DFT results

Task: estimate the DFT-r2SCAN result for YIn3N4 (Cm).
Answer: formation energy from the elements -0.48 eV per atom

Task: estimate the DFT-PBEsol result for γ-Nb<sub>5</sub>Si<sub>3</sub>.
Answer: volumetric mass density 7.15 g/cc, formation energy ΔE<sub>cp</sub> relative to the most competing phases 92 meV per atom and DOS(E<sub>F</sub>) 0.60 per eV per atom
When Nb5Si3 (P63/mcm) is measured, the density is 7.05 g/cm³ (hexagonal, stabilized by carbon, nitrogen and boron).

Q: What does RPBE give for the rhombohedral GeLa<sub>2</sub>S (10-14) surface (R-3m)?
A: The DFT-RPBE adsorption energy E<sub>ads</sub> of H is -0.19 eV.

Task: estimate the r²SCAN+rVV10 result for a (11-20)-oriented surface of hexagonal Zr<sub>5</sub>Sn<sub>3</sub>C (zirconium tin carbide) (P6<sub>3</sub>/mcm).
Answer: surface energy per unit area 1.76 J/m^2